Compound, System, Method, Remark, Result
α-quartz SiO2, "Ge–O defect pair (Ge_Si–O_i), charge +1, spin 1/2, about C1 symmetry, nucleus: O with 2 Si at 1.59 to 1.63 Å, 3.17 Å from the atom with the most spin", r2SCAN on HSE06 geometries, -, ¹⁷O quadrupolar coupling constant CQ -4.62 MHz; site spin magnetisation (Voronoi-cell integration) 0.030 electrons
monoclinic HfO2, "Mn incorporated on the Hf sublattice, charge +1, spin 2, about C1 symmetry, nucleus: O with 3 Hf at 2.05 to 2.14 Å, 5.19 Å from the atom with the most spin", r2SCAN on HSE06 geometries, "the ground state is unsure; the sign means little, as η is near 1", ¹⁷O quadrupolar coupling constant CQ -1.01 MHz